Simulation summary

Task: estimate the DFT-PBEsol result for a (110)-oriented VCoSi surface (space group #216) (t_film = 5.7 Å).
Answer: surface energy 2.99 J/m²